Calculated properties

With LC-ωPBE-D3(BJ)/SMD//B3LYP-D4, we obtain for Si–Si bond scission by NH2O⁻ in water for the silicon model cluster Si(OH)3–SiH3 (plus 3 explicit H2O, etchant conc. 1 M, proceeding associatively) (remark: this method missed its lab check) a Gibbs energy change ΔG for forming the prereaction complex from the separated reactants at 25 °C of -28.9 kJ/mol, a ΔG‡(TS1) vs. separated reactants (Si–O formation, 25 °C) of 13.1 kJ/mol, a free energy of intermediate 1 (adduct) at 25 °C with respect to the separated reactants of 2.4 kJ/mol, a free energy of the second transition state (Si–Si bond breaking) with respect to the isolated reactants at 25 °C of 27.8 kJ/mol, a relative free energy of the bond-cleaved second intermediate bearing a new group on its center (25 °C, sum of isolated reactants set to zero) of 2.9 kJ/mol and a free energy of the third activated complex (H transfer) relative to the sum of the individual reactant free energies at 25 °C of -1.1 kJ/mol. Calculations on the Sn–O bond-breaking reaction of HCl with the Sn(OH)3-OSn(OH)2CH3 cluster (Sn-oxo photoresist model) in water (explicit solvation by 3 extra waters, 1 molar etchant in preassociated form, bond from metal to entering group formed first) with PBE0-D3(BJ)/SMD//B3LYP-D4 (remark: this method missed its lab check; includes the metal's uptake of water; the metal may hold too few waters; forms with a further bridge, which can be much lower, were left out) yield a Gibbs energy change ΔG for forming the prereaction complex from the separated reactants at 25 °C of -45.3 kJ/mol, a ΔG‡(TS1) vs. separated reactants (Sn–Cl formation, 25 °C) of -26.1 kJ/mol, a free energy at 25 °C of the intermediate with the bond unbroken and a new non-aqua ligand on the metal centre, relative to the isolated reactants of -74.9 kJ/mol, a G(TS2) − G(separated reactants) for the Sn–O bond-breaking step at 25 °C of -48.4 kJ/mol and a product-complex free energy at 25 °C, referenced to the free reactants of -66.5 kJ/mol. With PBE0-D3(BJ)/SMD//B3LYP-D4, we obtain for the reaction in water in which HO2⁻ oxidizes the Si-H bond of Si(GeH3)2(SiH3)-H (a molecular model of SiGe) (3 additional explicit water molecules, 1 M etchant, stepwise oxidation) (remark: this method missed its lab check) a Gibbs energy change ΔG for forming the prereaction complex from the separated reactants at 25 °C of 33.1 kJ/mol, a ΔG‡(TS1) vs. separated reactants (Si–O formation, 25 °C) of 41.1 kJ/mol, a Gibbs free energy of the intermediate (adduct) relative to the separated reactants at 25 °C of 20.2 kJ/mol, a Gibbs energy at 25 °C of the 2nd TS (forming bond H–O, breaking bonds Si–H and O–O) minus that of the separated reactants of 80.4 kJ/mol and a product-complex free energy at 25 °C, referenced to the free reactants of -404.5 kJ/mol. Calculations on Ge-H bond cleavage in GeH2(SiH3)-H (SiGe cluster model) by aqueous HF (direct mechanism with no adduct intermediate, 3 additional explicit waters, etchant concentration 1 mol/L) with PBE0-D3(BJ)/SMD//B3LYP-D4 (remark: this method missed its lab check) yield a Gibbs energy change ΔG for forming the prereaction complex from the separated reactants at 25 °C of 27.9 kJ/mol, a transition-state Gibbs energy with respect to the separated reactants at 25 °C (Ge-F bond forming, Ge-H bond breaking, 4 hydrogen transfers) of 141.8 kJ/mol and a product-complex free energy at 25 °C, referenced to the free reactants of 29.6 kJ/mol.